HSE06 predicts that PdNi2Al [P4/mmm] (-1% strain applied along the [001] axis) has a total magnetic moment per atom of 0.32 Bohr magnetons per atom. LDA predicts that Co3Ni [Pm-3m] (P = 1.5 GPa) has a total magnetic moment per atom of 1.33 Bohr magnetons per atom. LDA gives Hf2CrN [P63/mmc] (remark: not the ground state) a total magnetic moment per atom of 0.36 Bohr magnetons per atom. OFR2 gives Co6SiGe2 [P-62m] a total magnetic moment per atom of 0.64 Bohr magnetons per atom. r2SCAN predicts that PdFeOTe [P4/nmm] (remark: doubtful: it relaxed to a cell whose proportions differ from the given one's by over 8%) has a total magnetic moment per atom of 1.08 Bohr magnetons per atom. LDA predicts that NbNiCo4 [F-43m] has a total magnetic moment per atom of 0.64 Bohr magnetons per atom. MVS gives Cd2MnI5Cl [Cm] (-3% strain applied along the [100] axis) a total magnetic moment per atom of 0.56 Bohr magnetons per atom. TM predicts that MnPd5 [P-62m] (+2.25% shear strain between [1-100] and [11-20]) (remark: not the ground state) has a total magnetic moment per atom of 0.87 Bohr magnetons per atom. r2SCAN+rVV10 gives CoAlRuCu [I4/mmm] a total magnetic moment per atom of 0.61 Bohr magnetons per atom. r2SCAN predicts that Mn2CoZn [P4mm] (-0.75% biaxial strain in the (100) plane) has a total magnetic moment per atom of 2.19 Bohr magnetons per atom. WC gives NiMoF6 [R-3] a total magnetic moment per atom of 0.00 Bohr magnetons per atom. AM05 predicts that CoMoN2 [P63mc] has a total magnetic moment per atom of 0.20 Bohr magnetons per atom. r2SCAN+rVV10 gives NiAu [R-3m] a total magnetic moment per atom of 0.39 Bohr magnetons per atom. r2SCAN gives CsNdS2 [P63/mmc] (at 3 GPa) a total magnetic moment per atom of 0.75 Bohr magnetons per atom. optB88-vdW+U gives SrCuO6I [P312] (+1.5% [1-100] uniaxial strain, lateral dimensions fixed) a total magnetic moment per atom of 0.22 Bohr magnetons per atom. r2SCAN gives RbFeSe2 [I-4m2] (remark: not the ground state; doubtful: it relaxed to a cell whose proportions differ from the given one's by over 8%) a total magnetic moment per atom of 1.22 Bohr magnetons per atom. HSE06 gives MnZrF6 (manganese hexafluorozirconate) [Fm-3m] (lattice fixed to that of MnTiF6) a total magnetic moment per atom of 0.62 Bohr magnetons per atom. HSE06 gives Hf3VN4 [Pmmm] (on the lattice of Hf3TiN4) a total magnetic moment per atom of 0.26 Bohr magnetons per atom. Measurements on unstrained Fe3Al (Fm-3m) find a saturation moment per atom of 1.3 μB. r2SCAN predicts that D03 triiron aluminide (+2% biaxial strain parallel to (001), zero out-of-plane strain) has a total magnetic moment per atom of 1.91 Bohr magnetons per atom. TASK gives Nb2MoCo [P4/mmm] (+3.6% [001] uniaxial strain, lateral dimensions fixed) a total magnetic moment per atom of 0.34 Bohr magnetons per atom. r2SCAN predicts that FeIr3 [I4/mmm] has a total magnetic moment per atom of 0.89 Bohr magnetons per atom. r2SCAN predicts that Fe2Pd7 [Fmmm] has a total magnetic moment per atom of 1.01 Bohr magnetons per atom. r2SCAN+rVV10 gives Ni2InF8 [C2/m] (remark: not the ground state) a total magnetic moment per atom of 0.45 Bohr magnetons per atom. As measured, NbCo2Sn (Fm-3m) has a saturation moment per atom of 0.13 μB (L2_1). PBEsol+SOC predicts that L21 NbCo2Sn has a total magnetic moment per atom of 0.44 Bohr magnetons per atom.